{"formula": "Si(111) with one H on each top Si atom", "case": "etch step (*Si)SiF3 → *SiF + SiF2(g) (SiF2 leaving; once the site has reacted with 2 HF), 1.15 nm^2 surface supercell", "xc": "RPBE//r²SCAN+rVV10", "remark": "not checked against measurements", "ΔE_rxn (to adsorbed products) [eV]": 1.39}